Computed values

## ZrTi2VSi4 (space group Pmm2), at a pressure of 8 GPa
PET-MAD-S 1.6 (machine-learned potential) results
mean atomic volume: 14.5 Å³/atom

## tungsten disulfide (WS2) (space group P63/mmc), (0001) biaxial strain, ε_∥ = -3%, ε_⊥ = 0
PBE+D3(BJ) results
mean NN distance: 2.389 Å
shortest S nearest-neighbour distance: 2.389 Å
largest S–ligand distance in the first coordination shell: 2.389 Å

## wurtzite-stannite copper zinc silicon sulfide, -2.4% (001) biaxial strain
GGA-PBE results
calculated band-gap energy: 1.82 eV
experimental value: unstrained Cu2ZnSiS4 (wurtz-stannite, Pmn21): band gap = 3.1 eV (indirect, E parallel to c, extrapolated to 0 K)

## copper metasilicate (CuSiO3) (space group Pmn21), at a pressure of 2 GPa
revTPSS results
electronic DOS in a window of about ±0.2 eV centered on the Fermi energy: 0.314 states/eV per atom

## ZnTiBi2 (space group P3m1)
GGA-PBE results
mean atomic volume: 30.8 Å³/atom

## Ge2BiSb3Te8 (space group Pm)
MACE-MPA-0 (machine-learned potential) results
lowest optical phonon frequency at Γ (imaginary shown as negative): 12.67 cm-1

## manganese telluride (MnTe) (space group Fm-3m)
HSE results
remark: not the ground state
magnetic moment per atom: 2.48 Bohr magnetons per atom

## zinc-blende Si0.5Ge0.5 (space group F-43m), [110], [001] shear strain component = +2.25%
HSE06@PBE results
calculated min. direct gap: 2.321 eV